Simulation summary

## V2CH2 (P-3m1)
r2SCAN meta-GGA results
magnetic moment per atom: 0.00 μ_B/atom

## Rh3In2Pb (P6/mmm)
r2SCAN meta-GGA results
magnetic moment per atom: 0.00 μ_B/atom

## BaLa2ZnO5 (I4/mcm)
GGA-PBE results
magnetic moment per atom: 0.00 μ_B/atom

## TeClF5 (Pmn21)
r²SCAN+D4 results
magnetic moment per atom: 0.00 μ_B/atom

## CuAl (P2_13)
r2SCAN meta-GGA results
magnetic moment per atom: 0.00 μ_B/atom

## FeInCrF6 (I-4m2)
r²SCAN+U results
magnetic moment per atom: 0.78 μ_B/atom

## Mg2Ni3Bi (P-3m1)
r2SCAN meta-GGA results
magnetic moment per atom: 0.00 μ_B/atom

## LiScIr2H6 (Fm-3m)
r2SCAN meta-GGA results
magnetic moment per atom: 0.00 μ_B/atom

## Ta2OsPtSn2 (I-42d)
r²SCAN+rVV10 results
magnetic moment per atom: 0.00 μ_B/atom

## CaNiSbH (Pnma)
r2SCAN meta-GGA results
remark: the magnetic order is undecided
magnetic moment per atom: 0.04 μ_B/atom

## NaNiTiCl7 (C2/m)
GGA-PBE results
magnetic moment per atom: 0.10 μ_B/atom

## Zn3Al2Te6 (Pmm2)
HSEsol results
magnetic moment per atom: 0.00 μ_B/atom

## LiVN2 (Pna21)
HSE06 hybrid DFT results
magnetic moment per atom: 0.00 μ_B/atom

## TaNi5IrSi (P4/mmm)
r2SCAN meta-GGA results
magnetic moment per atom: 0.00 μ_B/atom

## cubic caesium lithium molybdate
r2SCAN meta-GGA results
magnetic moment per atom: 0.00 μ_B/atom

## Ag2PbSe3 (Cmc2_1)
r²SCAN+rVV10 results
magnetic moment per atom: 0.00 μ_B/atom

## Sr2NiRhO6 (P2_1/c)
r2SCAN meta-GGA results
magnetic moment per atom: 0.00 μ_B/atom

## NaCrVO4 (Cmc2_1)
r²SCAN+U results
magnetic moment per atom: 0.00 μ_B/atom

## Na7CuF9 (R3m)
r2SCAN meta-GGA results
magnetic moment per atom: 0.00 μ_B/atom

## cesium tribromocuprate(II) (CsCuBr3) (C222_1)
r²SCAN+rVV10 results
magnetic moment per atom: 0.00 μ_B/atom

## NSOF5 (Pm)
r²SCAN+D4 results
magnetic moment per atom: 0.00 μ_B/atom

## KCaSb (P4/nmm)
r2SCAN meta-GGA results
magnetic moment per atom: 0.00 μ_B/atom

## ZrOSe (P4/nmm)
r²SCAN+D4 results
magnetic moment per atom: 0.00 μ_B/atom

## CuScS2 (P3m1)
r²SCAN+D4 results
magnetic moment per atom: 0.00 μ_B/atom